Compound & Case & Theory & Remark & Solute segregation energy to the lowest-energy site from a substitutional site in bulk W (negative if bound) [eV] \\
\hline
Mo at the Σ5 symmetric tilt grain boundary with [001] tilt axis and (310) GB plane in bcc W & one solute atom per 0.79 nm² & PBEsol & the same calculation in r2SCAN missed its lab check & -0.10 \\